Q: What does mBJ give for neutral Te_i in sylvanite (AuAgTe4) (24-atom cell)?
A: The calculated gap between filled and empty levels is 0.000 eV.